Calculated properties

compound  space group  system  functional  binding energy (positive if they attract) (Fermi level at the valence band's top) [eV]  binding energy (positive if they attract) (Fermi level at mid-gap) [eV]  binding energy (positive if they attract) (Fermi level at the conduction band's bottom) [eV]  binding energy (positive if they attract) (between neutral defects) [eV]
wurtzite GaN  P63mc  Ge on Ga's site next to In on Ga's site  hybrid DFT (HSE06)  0.04  0.04  0.04  0.04